Computed values

Compound  Symmetry  Case  Theory  Remark  Diffusion barrier along [010] without ZPE correction [eV]  ZPE-corrected migration barrier in the [010] direction (ZPE from r2SCAN) [eV]
Ni₂Si  Pnma  interstitial helium diffusion  RPBE on rescaled r2SCAN geometries  not checked against measurements; an unconverged hop may be higher  0.37  0.32
MoN  Pnma  interstitial bromine diffusion, in its equilibrium configuration Br kicks out a host N atom and occupies its site  r2SCAN+rVV10 on rescaled r2SCAN geometries  not checked against measurements; the small cell strains the interstitial, raising its energy; the small cell strains the saddle, raising its energy; the barrier along one axis is at rougher settings; one hop wasn't confirmed by a DFT saddle, so a barrier may be higher; a lower path may have been missed  4.90  4.88